DFT results

Calculations on CaSnTeO6 [P312] with SG4 yield a CBM effective mass of 0.42 m0. Calculations on C7H6As2 [P21, No. 4] (lattice fixed to that of C7H6P2) with r2SCAN+rVV10 yield a CBM effective mass of 2.10 m0. Calculations on Sc3GaAl3N7 [R3m, No. 160] (+1% uniaxial strain parallel to [1-100]) with DFT (r2SCAN) (remark: doubtful) yield a CBM effective mass of 0.47 m0. Calculations on C3Cl3N3 [C2/c, No. 15] (at 2 GPa) with DFT (LDA) yield a CBM effective mass of 2.06 m0. With HISS, we obtain for carbon diselenide [Pbcn, No. 60] (at 6 GPa) a CBM effective mass of 0.55 m0. With WC, we obtain for Ba2SeH2 [I4/mmm, No. 139] (-1.6% uniaxial strain parallel to [100]) a CBM effective mass of 0.43 m0. With mTASK, we obtain for ordered Ga0.2Al0.8N [I4/m, No. 87] (-1.5% uniaxial strain parallel to [100]) (remark: doubtful) a CBM effective mass of 0.58 m0. With rSCAN, we obtain for Ba2BiTaO6 [Pmm2, No. 25] a CBM effective mass of 1.14 m0. With DFT (LDA), we obtain for C9H14I6N2O4 [P21, No. 4] a CBM effective mass of 2.12 m0. With DFT (r2SCAN), we obtain for magnesium ditantalate [P42/mnm, No. 136] a CBM effective mass of 1.55 m0. Calculations on Cs2NaNF6 [Fm-3m, No. 225] (at 9 GPa) with rev-vdW-DF2 yield a CBM effective mass of 1.49 m0. Calculations on BaSrSbI [R3m, No. 160] with PBEsol+D3(BJ) yield a CBM effective mass of 0.33 m0.